{"compound": "LaCuAuGa2", "space_group": "I-4m2, no. 119", "method": "PET-OMAD-S (machine-learned potential)", "remark": "without LO-TO splitting", "top optical phonon [cm⁻¹]": 203}
{"compound": "MnRhCoGe", "space_group": "F-43m, no. 216", "method": "MACE-MPA-0 (machine-learned potential)", "energy of formation [eV per atom]": -0.32}
{"compound": "Ga7AlAs2Sb6", "space_group": "R3m", "method": "PET-MAD-S 1.6 (machine-learned potential)", "elastic constant C44 [GPa]": 28.67, "Poisson's ratio (Hill average)": 0.249, "Vickers hardness (empirical estimate) [GPa]": 4.796, "longitudinal speed of sound in a polycrystal [km/s]": 4.241, "transverse speed of sound in a polycrystal [km/s]": 2.453, "elastic Debye temperature [K]": 268.8}
{"compound": "YLu2Sc3Pd6", "space_group": "Immm", "system": "-1% uniaxial strain along [001]", "method": "HISS", "density of states within about 0.4 eV of the Fermi level [states/eV per atom]": 0.472}
{"compound": "La4PtSeS2", "space_group": "Imma", "system": "Imma order with 62% unlike pairs", "method": "PBEsol", "energy of formation [eV per atom]": -1.84}
{"compound": "NbCr6Mo", "space_group": "P4/mmm", "system": "+3.38% shear strain between [100] and [001]", "method": "r²SCAN+rVV10", "density of states within about 0.2 eV of the Fermi level [states/eV per atom]": 0.505}
{"compound": "PdPt3Si4", "space_group": "Cm, no. 8", "method": "PBEsol", "energy of formation [eV per atom]": -0.71}
{"compound": "bismuth monotelluride (BiTe)", "space_group": "P4/mmm, no. 123", "method": "LDA", "density of states within about 0.4 eV of the Fermi level [states/eV per atom]": 0.507}
{"compound": "KBaAs", "space_group": "F-43m, no. 216", "method": "PBEsol", "energy of formation [eV per atom]": -0.76}
{"compound": "MoAg", "space_group": "Pmma, no. 51", "method": "PBEsol+DMFT", "largest lasting moment of a d shell in the paramagnet [μB]": 0.163, "largest instantaneous moment of a d shell [μB]": 1.806, "mass enhancement of the quasiparticles": 1.158}
{"compound": "ScFe6Ge4", "space_group": "R-3m, no. 166", "system": "parallel (FM) spin order", "method": "HSE06", "computed band gap [eV]": 0.00}
{"compound": "LaRuAl", "space_group": "C2/m", "method": "HSE06", "density of states within about 0.2 eV of the Fermi level [states/eV per atom]": 0.444}
{"compound": "PbS2", "space_group": "P4/nmm", "method": "r2SCAN", "density of states within about 0.2 eV of the Fermi level [states/eV per atom]": 0.638}
{"compound": "ZrSnS4", "space_group": "P-4m2, no. 115", "system": "-3% [001] uniaxial strain, lateral dimensions fixed", "method": "HSE06", "computed smallest direct gap [eV]": 1.847, "energy relative to the unstrained cell [meV/atom]": 4.814, "uniaxial stress, positive in tension [GPa]": -2.086}
{"compound": "FeCo2B", "space_group": "Pnma", "system": "+0.5% biaxial strain in the (100) plane", "method": "r2SCAN", "computed band gap [eV]": 0.00}
{"compound": "BaMgZnBi2", "space_group": "Cmc21, no. 36", "method": "r2SCAN", "volume [Å³ per atom]": 31.1}